Simulation summary

Calculations on Si_i diffusion in wurtzite aluminium nitride (path: the lowest for long-range travel within one plane, charge +4) with r²SCAN (remark: depends on the cell's size; a rival form or path lies close; not checked against measurements) yield a lowest eigenvalue of the saddle-point elastic dipole tensor relative to the orientation-averaged ground state (positive for lattice expansion) of 7.0 eV, a middle principal value of the elastic dipole difference between the transition state and the orientational average of the ground state, positive for expansion of 7.9 eV and a largest eigenvalue of ΔPij = Pij(saddle) − ⟨Pij(ground state)⟩ averaged over orientations (positive for lattice expansion) of 16.4 eV.

With r²SCAN, we obtain for Ga migration by the vacancy mechanism in bixbyite In2O3 in Ia-3 (path: the lowest for long-range travel, on In's site, paired with a vacancy of In, charge -3) (remark: a rival form or path lies close; not checked against measurements) a lowest eigenvalue of the saddle-point elastic dipole tensor relative to the orientation-averaged ground state (positive for lattice expansion) of -9.0 eV, a middle principal value of the elastic dipole difference between the transition state and the orientational average of the ground state, positive for expansion of 0.7 eV and a largest eigenvalue of ΔPij = Pij(saddle) − ⟨Pij(ground state)⟩ averaged over orientations (positive for lattice expansion) of 7.6 eV.

Calculations on migration of the Mg_Zn–V_Zn pair in wurtzite zinc monoxide in #186 (path: the lowest for long-range travel within one plane, charge -2) with r²SCAN (remark: a rival form or path lies close; not checked against measurements) yield a lowest eigenvalue of the saddle-point elastic dipole tensor relative to the orientation-averaged ground state (positive for lattice expansion) of -5.0 eV, a middle principal value of the elastic dipole difference between the transition state and the orientational average of the ground state, positive for expansion of 0.4 eV and a largest eigenvalue of ΔPij = Pij(saddle) − ⟨Pij(ground state)⟩ averaged over orientations (positive for lattice expansion) of 2.2 eV.

Calculations on Hf_i diffusion in 4H-carborundum (path: the lowest for long-range travel within one plane, charge +4) with r²SCAN (remark: a rival form or path lies close; not checked against measurements) yield a lowest eigenvalue of the saddle-point elastic dipole tensor relative to the orientation-averaged ground state (positive for lattice expansion) of -21.4 eV, a middle principal value of the elastic dipole difference between the transition state and the orientational average of the ground state, positive for expansion of -9.1 eV and a largest eigenvalue of ΔPij = Pij(saddle) − ⟨Pij(ground state)⟩ averaged over orientations (positive for lattice expansion) of 37.1 eV.

Calculations on Mn_i diffusion in diamond cubic elemental silicon (path: the lowest for long-range travel, charge +1) with HSE (remark: the same calculation in r2SCAN missed its lab check) yield a lowest eigenvalue of the saddle-point elastic dipole tensor relative to the orientation-averaged ground state (positive for lattice expansion) of 0.8 eV, a middle principal value of the elastic dipole difference between the transition state and the orientational average of the ground state, positive for expansion of 2.9 eV and a largest eigenvalue of ΔPij = Pij(saddle) − ⟨Pij(ground state)⟩ averaged over orientations (positive for lattice expansion) of 6.9 eV.

Calculations on migration of the Sn_La–V_La pair in hexagonal lanthanum(III) oxide in #164 (path: the lowest for long-range travel within one plane, charge -2) with r²SCAN (remark: a rival form or path lies close; depends on the cell's size; not checked against measurements) yield a lowest eigenvalue of the saddle-point elastic dipole tensor relative to the orientation-averaged ground state (positive for lattice expansion) of 1.8 eV, a middle principal value of the elastic dipole difference between the transition state and the orientational average of the ground state, positive for expansion of 11.3 eV and a largest eigenvalue of ΔPij = Pij(saddle) − ⟨Pij(ground state)⟩ averaged over orientations (positive for lattice expansion) of 18.6 eV.

With r²SCAN, we obtain for F migration by the interstitial mechanism in cubic Y2O3 in Ia-3 (path: the lowest for long-range travel, charge -1) (remark: a rival form or path lies close; not checked against measurements) a lowest eigenvalue of the saddle-point elastic dipole tensor relative to the orientation-averaged ground state (positive for lattice expansion) of -2.3 eV, a middle principal value of the elastic dipole difference between the transition state and the orientational average of the ground state, positive for expansion of 2.4 eV and a largest eigenvalue of ΔPij = Pij(saddle) − ⟨Pij(ground state)⟩ averaged over orientations (positive for lattice expansion) of 7.7 eV.

Calculations on migration of the F_O–V_O pair in baddeleyite-type hafnium dioxide (path: the lowest for long-range travel within one plane, charge +1) with r²SCAN (remark: a rival form or path lies close; not checked against measurements) yield a lowest eigenvalue of the saddle-point elastic dipole tensor relative to the orientation-averaged ground state (positive for lattice expansion) of -7.4 eV, a middle principal value of the elastic dipole difference between the transition state and the orientational average of the ground state, positive for expansion of -0.4 eV and a largest eigenvalue of ΔPij = Pij(saddle) − ⟨Pij(ground state)⟩ averaged over orientations (positive for lattice expansion) of 5.4 eV.

With HSE, we obtain for As_i diffusion in cubic diamond (carbon) (path: the lowest for long-range travel, charge +1) (remark: a change of spin could lower the barrier; the same calculation in r2SCAN missed its lab check) a lowest eigenvalue of the saddle-point elastic dipole tensor relative to the orientation-averaged ground state (positive for lattice expansion) of -19.9 eV, a middle principal value of the elastic dipole difference between the transition state and the orientational average of the ground state, positive for expansion of 2.6 eV and a largest eigenvalue of ΔPij = Pij(saddle) − ⟨Pij(ground state)⟩ averaged over orientations (positive for lattice expansion) of 22.1 eV.

Calculations on migration of the O_N–V_N pair in rock-salt zirconium(III) nitride (path: the lowest for long-range travel) with GGA-PBEsol (remark: a rival form or path lies close; not checked against measurements) yield a lowest eigenvalue of the saddle-point elastic dipole tensor relative to the orientation-averaged ground state (positive for lattice expansion) of 4.1 eV, a middle principal value of the elastic dipole difference between the transition state and the orientational average of the ground state, positive for expansion of 10.4 eV and a largest eigenvalue of ΔPij = Pij(saddle) − ⟨Pij(ground state)⟩ averaged over orientations (positive for lattice expansion) of 21.0 eV.

With r²SCAN, we obtain for migration of the Zn_Al–V_Al pair in alpha-aluminium oxide in #167 (path: the lowest for long-range travel along one line, charge -4) (remark: the pair may not be bound; a rival form or path lies close; not checked against measurements) a lowest eigenvalue of the saddle-point elastic dipole tensor relative to the orientation-averaged ground state (positive for lattice expansion) of -0.3 eV, a middle principal value of the elastic dipole difference between the transition state and the orientational average of the ground state, positive for expansion of 4.3 eV and a largest eigenvalue of ΔPij = Pij(saddle) − ⟨Pij(ground state)⟩ averaged over orientations (positive for lattice expansion) of 16.9 eV.

Calculations on migration of the Mn_Rh–V_Rh pair in metallic rhodium in #225 (path: the lowest for long-range travel) with r²SCAN (remark: a rival form or path lies close; the same calculation in PBEsol missed its lab check) yield a lowest eigenvalue of the saddle-point elastic dipole tensor relative to the orientation-averaged ground state (positive for lattice expansion) of -0.9 eV, a middle principal value of the elastic dipole difference between the transition state and the orientational average of the ground state, positive for expansion of 0.8 eV and a largest eigenvalue of ΔPij = Pij(saddle) − ⟨Pij(ground state)⟩ averaged over orientations (positive for lattice expansion) of 11.1 eV.

With r²SCAN, we obtain for migration of the Sc_Ga–V_Ga pair in wurtzite gallium mononitride (path: the lowest for long-range travel within one plane, charge -3) (remark: a rival form or path lies close; not checked against measurements) a lowest eigenvalue of the saddle-point elastic dipole tensor relative to the orientation-averaged ground state (positive for lattice expansion) of -12.5 eV, a middle principal value of the elastic dipole difference between the transition state and the orientational average of the ground state, positive for expansion of 0.1 eV and a largest eigenvalue of ΔPij = Pij(saddle) − ⟨Pij(ground state)⟩ averaged over orientations (positive for lattice expansion) of 5.0 eV.

Calculations on Cr_i diffusion in β-trisilicon tetranitride (path: the lowest for long-range travel along one line, charge +2) with HSE (remark: the supercell may bias an open shell's anisotropy; not checked against measurements) yield a lowest eigenvalue of the saddle-point elastic dipole tensor relative to the orientation-averaged ground state (positive for lattice expansion) of -1.6 eV, a middle principal value of the elastic dipole difference between the transition state and the orientational average of the ground state, positive for expansion of -0.9 eV and a largest eigenvalue of ΔPij = Pij(saddle) − ⟨Pij(ground state)⟩ averaged over orientations (positive for lattice expansion) of 4.7 eV.

Calculations on Ga migration by the interstitial mechanism in rutile SnO2 in P42/mnm (path: the lowest for long-range travel along one line, charge +3) with GGA-PBEsol (remark: not checked against measurements) yield a lowest eigenvalue of the saddle-point elastic dipole tensor relative to the orientation-averaged ground state (positive for lattice expansion) of 2.2 eV, a middle principal value of the elastic dipole difference between the transition state and the orientational average of the ground state, positive for expansion of 2.2 eV and a largest eigenvalue of ΔPij = Pij(saddle) − ⟨Pij(ground state)⟩ averaged over orientations (positive for lattice expansion) of 3.9 eV.

With GGA-PBEsol, we obtain for Ni migration by the vacancy mechanism in Mo in Im-3m (path: the lowest for long-range travel, on Mo's site, paired with a vacancy of Mo) (remark: this method missed its lab check) a lowest eigenvalue of the saddle-point elastic dipole tensor relative to the orientation-averaged ground state (positive for lattice expansion) of -4.5 eV, a middle principal value of the elastic dipole difference between the transition state and the orientational average of the ground state, positive for expansion of 0.2 eV and a largest eigenvalue of ΔPij = Pij(saddle) − ⟨Pij(ground state)⟩ averaged over orientations (positive for lattice expansion) of 1.2 eV.

Calculations on S_i diffusion in diamond-cubic germanium in #227 (path: the lowest for long-range travel, charge 0) with HSE (remark: the same calculation in r2SCAN missed its lab check) yield a lowest eigenvalue of the saddle-point elastic dipole tensor relative to the orientation-averaged ground state (positive for lattice expansion) of -2.7 eV, a middle principal value of the elastic dipole difference between the transition state and the orientational average of the ground state, positive for expansion of -1.4 eV and a largest eigenvalue of ΔPij = Pij(saddle) − ⟨Pij(ground state)⟩ averaged over orientations (positive for lattice expansion) of 8.6 eV.

With RPBE, we obtain for migration of the Si_Ta–V_Ta pair in WC-type tantalum(III) nitride (path: the lowest for long-range travel within one plane) (remark: not checked against measurements) a lowest eigenvalue of the saddle-point elastic dipole tensor relative to the orientation-averaged ground state (positive for lattice expansion) of 5.3 eV, a middle principal value of the elastic dipole difference between the transition state and the orientational average of the ground state, positive for expansion of 6.3 eV and a largest eigenvalue of ΔPij = Pij(saddle) − ⟨Pij(ground state)⟩ averaged over orientations (positive for lattice expansion) of 15.0 eV.

Calculations on Cl_i diffusion in zinc-blende indium monophosphide (path: the lowest for long-range travel, charge +1) with GGA-PBEsol (remark: the same calculation in r2SCAN missed its lab check) yield a lowest eigenvalue of the saddle-point elastic dipole tensor relative to the orientation-averaged ground state (positive for lattice expansion) of -1.6 eV, a middle principal value of the elastic dipole difference between the transition state and the orientational average of the ground state, positive for expansion of 2.4 eV and a largest eigenvalue of ΔPij = Pij(saddle) − ⟨Pij(ground state)⟩ averaged over orientations (positive for lattice expansion) of 3.3 eV.

With r²SCAN, we obtain for O_i diffusion in zinc-blende ZnS (path: the lowest for long-range travel, charge -2) (remark: not checked against measurements) a lowest eigenvalue of the saddle-point elastic dipole tensor relative to the orientation-averaged ground state (positive for lattice expansion) of -10.4 eV, a middle principal value of the elastic dipole difference between the transition state and the orientational average of the ground state, positive for expansion of -7.5 eV and a largest eigenvalue of ΔPij = Pij(saddle) − ⟨Pij(ground state)⟩ averaged over orientations (positive for lattice expansion) of 4.9 eV.

With r²SCAN, we obtain for migration of the Sn_Ti–V_Ti pair in α-titanium in #194 (path: the lowest for long-range travel within one plane) (remark: a rival form or path lies close; the same calculation in PBEsol missed its lab check) a lowest eigenvalue of the saddle-point elastic dipole tensor relative to the orientation-averaged ground state (positive for lattice expansion) of -6.0 eV, a middle principal value of the elastic dipole difference between the transition state and the orientational average of the ground state, positive for expansion of -0.4 eV and a largest eigenvalue of ΔPij = Pij(saddle) − ⟨Pij(ground state)⟩ averaged over orientations (positive for lattice expansion) of 5.3 eV.

Calculations on Au migration by the vacancy mechanism in Cu in Fm-3m (path: the lowest for long-range travel, on Cu's site, paired with a vacancy of Cu) with RPBE (remark: a rival form or path lies close; the same calculation in PBEsol missed its lab check) yield a lowest eigenvalue of the saddle-point elastic dipole tensor relative to the orientation-averaged ground state (positive for lattice expansion) of -2.5 eV, a middle principal value of the elastic dipole difference between the transition state and the orientational average of the ground state, positive for expansion of 0.7 eV and a largest eigenvalue of ΔPij = Pij(saddle) − ⟨Pij(ground state)⟩ averaged over orientations (positive for lattice expansion) of 4.9 eV.

With r²SCAN, we obtain for C_i diffusion in hafnon (hafnium(IV) silicate) (path: the lowest for long-range travel along one line, charge -2) (remark: a rival form or path lies close; not checked against measurements) a lowest eigenvalue of the saddle-point elastic dipole tensor relative to the orientation-averaged ground state (positive for lattice expansion) of -22.8 eV, a middle principal value of the elastic dipole difference between the transition state and the orientational average of the ground state, positive for expansion of -7.9 eV and a largest eigenvalue of ΔPij = Pij(saddle) − ⟨Pij(ground state)⟩ averaged over orientations (positive for lattice expansion) of -0.1 eV.

Calculations on migration of the W_Co–V_Co pair in fluorite-type cobalt disilicide (path: the lowest for long-range travel) with r²SCAN (remark: not checked against measurements) yield a lowest eigenvalue of the saddle-point elastic dipole tensor relative to the orientation-averaged ground state (positive for lattice expansion) of -1.0 eV, a middle principal value of the elastic dipole difference between the transition state and the orientational average of the ground state, positive for expansion of 7.9 eV and a largest eigenvalue of ΔPij = Pij(saddle) − ⟨Pij(ground state)⟩ averaged over orientations (positive for lattice expansion) of 14.7 eV.